DFT results

At the PET-OMat-S (machine-learned potential) level, SnGeTeSe in P1 shows a formation enthalpy of -0.25 eV atom⁻¹.